DFT results

Calculations on a single Pd adatom at an A step (with a square microfacet) of Ti(0001) with r2SCAN+rVV10 yield an energy at the step's foot relative to the terrace of -0.653 eV.